amorphous In-Ga-Zn oxide (In:Ga:Zn = 4:1:1), In atom (neighbours O at 2.05, 2.15, 2.33, 2.40 and 2.52 Å; H at 1.77 Å; nearest metal Zn at 3.18 Å; 1.77 Å from the defect) at an O vacancy holding one H (charge -1; as H on metal; the missing O was bonded to 2 In, 1 Ga and 1 Zn; nearest metals Zn at 2.0 Å, In at 2.2 Å, In at 2.3 Å, Ga at 2.5 Å and Ga at 3.3 Å) by LAK ΔSCF on r2SCAN geometries (remark: not checked against measurements; a learned potential made the glass; it may ionize in a larger cell; metals trap two of the electrons, and in HSE06 such forms are almost never as stable as charge +1; without the cell's charged background, about 0.2 eV higher per unit of positive charge) => In 3d binding energy relative to the average for indium in the defect-free film -0.28 eV
tellurobismuthite (bismuth telluride), W interstitial (W_i), with the pure elements as reservoirs by r2SCAN+rVV10 with HSE06 band edges (remark: a lower state may be missing; not checked against measurements) => formation energy ΔE_f with the Fermi level at the center of the bandgap 2.68 eV, most stable charge state with the Fermi level at midgap 3 e